{"formula": "Mo13CaP9", "sg": "P-6m2", "xc": "DFT (r2SCAN)", "mean net atomic charge of Ca from Bader analysis [e]": 1.31, "mean net atomic charge of Mo from Bader analysis [e]": 0.63, "mean net atomic charge of P from Bader analysis [e]": -1.05}
{"formula": "ZnAuCe", "sg": "Pnma", "xc": "DFT (r2SCAN)", "mean net atomic charge of Ce from Bader analysis [e]": 1.47, "mean net atomic charge of Au from Bader analysis [e]": -1.39, "mean net atomic charge of Zn from Bader analysis [e]": -0.08}
{"formula": "Sr2Cu2Ga", "sg": "Immm", "xc": "DFT (r2SCAN)", "mean net atomic charge of Sr from Bader analysis [e]": 1.27, "mean net atomic charge of Cu from Bader analysis [e]": -0.84, "mean net atomic charge of Ga from Bader analysis [e]": -0.85}
{"formula": "NbVNi6", "sg": "Pmm2", "xc": "DFT (r2SCAN)", "mean net atomic charge of Nb from Bader analysis [e]": 1.27, "mean net atomic charge of V from Bader analysis [e]": 1.17, "mean net atomic charge of Ni from Bader analysis [e]": -0.41}